| Formula | Symmetry | System | Functional | Remark | Result | observed |
|---|---|---|---|---|---|---|
| LiZn2AlSe4 | I-42m | - | HISS | - | lowest optical phonon frequency at Γ (imaginary shown as negative) 81.93 1/cm | - |
| Ba4Zr3PbO12 | Im-3m | +0.8% uniaxial strain along [111] | SevenNet-l3i5 (machine-learned potential) | - | lowest optical phonon frequency at Γ (imaginary shown as negative) 29.56 1/cm | - |
| CaSnC₄N₄S₄ | C2, monoclinic | - | DFT-r2SCAN | - | lowest optical phonon frequency at Γ (imaginary shown as negative) 31.18 1/cm | - |
| Nb-Pt compound NbPt₂ | Fd3̄m, cubic | - | DFT-r2SCAN | - | lowest optical phonon frequency at Γ (imaginary shown as negative) -68.51 1/cm | - |
| HfSi₂C₃ | P3m1, trigonal | - | DFT-PBEsol | - | lowest optical phonon frequency at Γ (imaginary shown as negative) -27.99 1/cm | - |
| LaHS₂ | P2₁/m, monoclinic | - | PET-MAD-S 1.6 (machine-learned potential) | - | lowest optical phonon frequency at Γ (imaginary shown as negative) 70.98 1/cm | - |
| Ta₂NbAsP₂ | Amm2, orthorhombic | - | PET-MAD-S 1.6 (machine-learned potential) | - | lowest optical phonon frequency at Γ (imaginary shown as negative) 134.9 1/cm | - |
| Hf2RuCu | Fm-3m | +0.8% uniaxial strain along [110] | DFT-PBEsol | - | lowest optical phonon frequency at Γ (imaginary shown as negative) 113.8 1/cm | - |
| SrLaZnNbO₆ | P1, triclinic | - | DFT-HSE06 | doubtful | lowest optical phonon frequency at Γ (imaginary shown as negative) 20.05 1/cm | - |
| Ca2Co2BSi | Immm | -2% biaxial strain in the (100) plane | DFT-r2SCAN | - | lowest optical phonon frequency at Γ (imaginary shown as negative) 103.2 1/cm | - |
| BaSrCrTaO₆ | F4̄3m, cubic | at 2 gigapascals | MACE-MPA-0 (machine-learned potential) | not the ground state | lowest optical phonon frequency at Γ (imaginary shown as negative) 40.44 1/cm | - |
| zinc oxide | - | sheared by +1.5% between the [11̄00] and [112̄0] axes | Tersoff (force field) | - | lowest optical phonon frequency at Γ (imaginary shown as negative) 115.7 1/cm | - |
| Ca₃BN₃ | P4/mmm, tetragonal | - | DFT-r2SCAN | - | lowest optical phonon frequency at Γ (imaginary shown as negative) 109.2 1/cm | - |
| Mg-Zr-Cu compound Mg₂ZrCu | I4/mmm, tetragonal | - | EAM (force field) | - | lowest optical phonon frequency at Γ (imaginary shown as negative) 88.64 1/cm | - |
| CdHgZn₅O₇ (cadmium mercury zinc oxide) | R3m, rhombohedral | - | MACE-MPA-0+D3(BJ) (machine-learned potential) | - | lowest optical phonon frequency at Γ (imaginary shown as negative) 10.90 1/cm | - |
| MoPt2-type VPt₂ | - | under biaxial strain of +2% in the (001) plane | WC | - | lowest optical phonon frequency at Γ (imaginary shown as negative) 99.65 1/cm | - |
| Ca₃SeC₃ | P6̄m2, hexagonal | uniaxial [0001] strain of -2.25%, laterally clamped | DFT-PBEsol | - | lowest optical phonon frequency at Γ (imaginary shown as negative) 80.01 1/cm | - |
| ordered Cd₀.₂₅Zn₀.₇₅S₀.₇₅Te₀.₂₅ | P3m1, trigonal | [11̄00] axis strained uniaxially by +1.5% | Stillinger-Weber (force field) | - | lowest optical phonon frequency at Γ (imaginary shown as negative) 57.10 1/cm | - |
| Ti-Ag-Zn-Al compound TiAgZnAl | Pmmm, orthorhombic | - | DFT (LDA) | - | lowest optical phonon frequency at Γ (imaginary shown as negative) 120.0 1/cm | - |
| B2 CoFe | - | under biaxial strain of +2.4% in the (110) plane | DFT-HSE06 | - | lowest optical phonon frequency at Γ (imaginary shown as negative) 240.1 1/cm | - |
| GeSi₆C | R3m, rhombohedral | at 10 gigapascals | DFT-PBEsol | - | lowest optical phonon frequency at Γ (imaginary shown as negative) 66.01 1/cm | - |
| Pd-Cu compound PdCu₅ | Cmmm, orthorhombic | - | HISS | - | lowest optical phonon frequency at Γ (imaginary shown as negative) 125.2 1/cm | - |
| RbLiWO4 | I-4 | -3.6% uniaxial strain along [001], other dimensions held | DFT-HSE06 | - | lowest optical phonon frequency at Γ (imaginary shown as negative) 78.23 1/cm | - |
| scheelite lanthanum niobate | - | [001] axis strained uniaxially by -1.5% | DFT-r2SCAN | - | lowest optical phonon frequency at Γ (imaginary shown as negative) 91.00 1/cm; one-third of the trace of the high-frequency dielectric tensor 4.358; orientationally averaged refractive index in the long-wavelength limit 2.087; optical anisotropy Δn (n_e − n_o) -0.053 | unstrained LaNbO4 (fergusonite, C2/c): refractive index = 2.187 (single crystal, greatest principal value) |
| V-W compound VW₂ | I4/mmm, tetragonal | - | BEEF-vdW | - | lowest optical phonon frequency at Γ (imaginary shown as negative) 161.0 1/cm | - |
| CuAlHf₂O₆ (copper aluminum hafnium oxide) | R3, rhombohedral | at 8 gigapascals | DFT-r2SCAN | - | lowest optical phonon frequency at Γ (imaginary shown as negative) 93.35 1/cm | - |
| ordered Ga₀.₈Al₀.₂As | I4̄m2, tetragonal | - | DFT-PBEsol | - | lowest optical phonon frequency at Γ (imaginary shown as negative) 58.49 1/cm | - |
| Mg-Sc-Au-Zn compound Mg₂Sc₂Au₃Zn | P4̄m2, tetragonal | - | PET-OMat-S (machine-learned potential) | - | lowest optical phonon frequency at Γ (imaginary shown as negative) 38.02 1/cm | - |
| BaMg₂N₂ (barium magnesium nitride) | P3̄m1, trigonal | - | DFT-PBEsol | - | lowest optical phonon frequency at Γ (imaginary shown as negative) 81.63 1/cm; average κ_L at 300 K 4.910 W/mK; κ_ph(300 K) perpendicular to the c axis 5.743 W/mK; lattice thermal conductivity parallel to c (300 K) 3.244 W/mK; average κ_L at 300 K (isotopically pure) 4.960 W/mK | - |
| Pb₃MgS₂Se₂ | R3̄m, rhombohedral | - | DFT-PBEsol | - | lowest optical phonon frequency at Γ (imaginary shown as negative) 40.73 1/cm; average κ_L at 300 K 0.932 W/mK; κ_ph(300 K) perpendicular to the c axis 0.884 W/mK; lattice thermal conductivity parallel to c (300 K) 1.028 W/mK; average κ_L at 300 K (isotopically pure) 0.934 W/mK | - |
| Sr-Hg-Sn compound SrHgSn | P6₃mc, hexagonal | uniaxial [0001] strain of +2%, laterally clamped | PET-MAD-S 1.6 (machine-learned potential) | - | lowest optical phonon frequency at Γ (imaginary shown as negative) 47.06 1/cm | - |
| HfNiP (hafnium nickel phosphide) | P6̄m2, hexagonal | under biaxial strain of -2.4% in the (0001) plane | PET-OMAD-S (machine-learned potential) | - | lowest optical phonon frequency at Γ (imaginary shown as negative) 106.8 1/cm | - |